Simulation summary

Crystal & Functional & S-C distance to the leaving ligand in the reactant [Å] & Total Wiberg-Mayer bond order to the leaving ligand & Relaxed force constant of the bond that breaks [N/m] & Bader charge on the leaving ligand in the reactant [e] & Electronic dissociation energy to unrelaxed fragments [kJ/mol] \\
\hline
the gas-phase reaction SEt2 → SEt + Et & PBE0-D3(BJ) & 1.807 & 1.00 & 292 & 0.01 & 345 \\